FeCo5Ga2 (space group I4/mmm) (uniaxial strain ε = +1% along [100]) was studied in SevenNet-0 (machine-learned potential), where its strain energy equals 0.643 meV/atom and its uniaxial stress (tension positive) equals 1.761 GPa.

RbCdInI4Br2 (space group C2) (+1.5% biaxial strain parallel to (001), zero out-of-plane strain) was studied in vdW-DF2 (remark: doubtful: it relaxed to a cell whose proportions differ from the given one's by over 8%), where its strain energy equals 2.000 meV/atom and its average in-plane stress (σ_xx + σ_yy)/2 (tensile > 0) equals 0.530 GPa.

Within SevenNet-0 (machine-learned potential), Ba2ZnSeO6 (space group Fm-3m) (uniaxial strain ε = +2.4% along [001]) is found to have a strain energy of -2.386 meV/atom and a uniaxial stress (tension positive) of -0.889 GPa.

MgZn3O4 (space group Pm) (-0.75% uniaxial strain along [001]) was studied in PBEsol, where its strain energy equals 0.261 meV/atom and its uniaxial stress (tension positive) equals -0.852 GPa.

Within WC, antiperovskite Ca3SnO (space group Pm-3m) (-0.75% biaxial strain in the (110) plane) is found to have a strain energy of 1.179 meV/atom and an average in-plane stress (σ_xx + σ_yy)/2 (tensile > 0) of -1.150 GPa.

Within PET-OMat-S (machine-learned potential), CuInSnTeSe3 (space group P1) (uniaxial strain ε = -1.2% along [010]) is found to have a strain energy of 0.291 meV/atom and a uniaxial stress (tension positive) of -0.271 GPa.

Within r2SCAN, galena (PbS) (+0.5% (110) biaxial strain) is found to have a strain energy of 0.401 meV/atom and an average in-plane stress (σ_xx + σ_yy)/2 (tensile > 0) of 0.527 GPa.

Fe6GaGe (space group P4/mmm) (+3% (001) biaxial strain) was studied in PBEsol, where its strain energy equals 9.376 meV/atom and its average in-plane stress (σ_xx + σ_yy)/2 (tensile > 0) equals 3.311 GPa.

Ba3SrNi4O8 (space group Imm2) (+1% uniaxial strain along [001]) was studied in PBEsol, where its strain energy equals 0.517 meV/atom and its uniaxial stress (tension positive) equals 1.307 GPa.

NbS3-I (space group P-1) (+0.8% biaxial strain in the (001) plane) was studied in rev-vdW-DF2, where its strain energy equals 1.032 meV/atom and its average in-plane stress (σ_xx + σ_yy)/2 (tensile > 0) equals 1.274 GPa.

Within PBEsol, Ti2N2S (space group Cmc21) (-1% uniaxial strain along [001]) is found to have a strain energy of 0.365 meV/atom and a uniaxial stress (tension positive) of -0.665 GPa.

Within r2SCAN+rVV10, C10H14O4Pt (space group P-1) (-0.8% (001) biaxial strain) is found to have a strain energy of 0.098 meV/atom and an average in-plane stress (σ_xx + σ_yy)/2 (tensile > 0) of -0.263 GPa.

Ag2Cu4Pt (space group Imm2) (+3.6% strain along [100], no Poisson relaxation) was studied in PET-OMAD-S (machine-learned potential), where its strain energy equals 11.08 meV/atom and its uniaxial stress (tension positive) equals 6.883 GPa.

Y6CP2S3 (space group C2/m) (+4.5% shear strain between [100] and [010]) was studied in MACE-MPA-0 (machine-learned potential), where its strain energy equals 6.614 meV/atom and its tangential stress equals 2.225 GPa.

LaAg3Sb2 (space group P-3m1) (+2.25% shear strain between [1-100] and [11-20]) was studied in r2SCAN, where its strain energy equals 1.548 meV/atom and its tangential stress equals 0.922 GPa.

Within PET-OMAD-S+D3(BJ) (machine-learned potential), P4S9 (space group P21/c) (uniaxial strain ε = -2% along [100]) is found to have a strain energy of 0.647 meV/atom and a uniaxial stress (tension positive) of -0.437 GPa.

antiperovskite Ba3SnO (space group Pm-3m) (-1.5% (001) biaxial strain) was studied in PET-MAD-S 1.6 (machine-learned potential), where its strain energy equals 4.036 meV/atom and its average in-plane stress (σ_xx + σ_yy)/2 (tensile > 0) equals -1.360 GPa.

ordered Mg0.375Hg0.125Zn0.5Se (space group P3m1) (-3% biaxial strain parallel to (0001), zero out-of-plane strain) was studied in PET-MAD-S 1.6 (machine-learned potential), where its strain energy equals 17.99 meV/atom and its average in-plane stress (σ_xx + σ_yy)/2 (tensile > 0) equals -4.095 GPa.

Within PET-OMat-S (machine-learned potential), Mo2W2PdPt7 (space group Pmm2) (+1.5% biaxial strain parallel to (001), zero out-of-plane strain) is found to have a strain energy of 12.88 meV/atom and an average in-plane stress (σ_xx + σ_yy)/2 (tensile > 0) of 8.621 GPa.

Within LDA, α-PbO2-type GeO2 (space group Pbcn) (-1% biaxial strain in the (010) plane) is found to have a strain energy of 2.607 meV/atom and an average in-plane stress (σ_xx + σ_yy)/2 (tensile > 0) of -4.569 GPa.

Cs2HgSe2 (space group C2/m) (+2.4% biaxial strain parallel to (001), zero out-of-plane strain) was studied in SevenNet-l3i5 (machine-learned potential) (remark: doubtful), where its strain energy equals 4.395 meV/atom and its average in-plane stress (σ_xx + σ_yy)/2 (tensile > 0) equals 0.597 GPa.

Within MACE-MPA-0 (machine-learned potential), zinc-blende SiGe (space group F-43m) (-3.6% uniaxial strain along [001], other dimensions held) is found to have a strain energy of 10.38 meV/atom and a uniaxial stress (tension positive) of -4.333 GPa.

β-PbO2 (space group P42/mnm) (under +3% shear between [001] and [110]) was studied in r2SCAN, where its strain energy equals 1.901 meV/atom and its tangential stress equals 1.426 GPa.

Within PET-MAD-S 1.6 (machine-learned potential), ordered NbSe0.5S0.5 (space group Cm) (+2% biaxial strain parallel to (001), zero out-of-plane strain) is found to have a strain energy of 12.88 meV/atom and an average in-plane stress (σ_xx + σ_yy)/2 (tensile > 0) of 5.828 GPa.